Simulation summary

* ZrSnSe2S2 in Cmmm, SL with (m, n) = (1, 1): GGA-PBEsol average nearest-neighbor distance around Se (CN = 3) 2.647 Å
* MoReS2TeSe in Pm, SL with (m, n) = (1, 1): PBE+D3(BJ) average nearest-neighbor distance around Se (CN = 3) 2.543 Å, average nearest-neighbor distance around Te (CN = 3) 2.741 Å
* SnPtSe2S2 in P21/m, 2 + 2 superlattice: rev-vdW-DF2 average nearest-neighbor distance around Se (CN = 3) 2.617 Å, average nearest-neighbor distance around S (CN = 3) 2.519 Å